First-principles data

| crystal | symmetry | case | theory | remark | result |
|---|---|---|---|---|---|
| WFe3Si2 | P4/mmm | +0.75% uniaxial strain along [100] | revTPSS | - | density of states within about 0.2 eV of the Fermi level 0.461 states/eV per atom |
| PbZn₄Se₂Te₃ | No. 160 | at the lattice parameters of CdZn₄Se₂Te₃ | HSE06 | without LO-TO splitting | highest zone-center phonon frequency 241 cm⁻¹ |
| LaYFe₂Ge₂Si₄ | No. 38 | at the lattice parameters of LaYRu₂Ge₂Si₄ | HSE06 | - | theoretical band gap 0.00 eV |
| MgBe5S2Te4 | P3m1 | - | GGA-PBEsol | - | lowest optical phonon at the zone centre (negative if imaginary) 27.95 cm⁻¹ |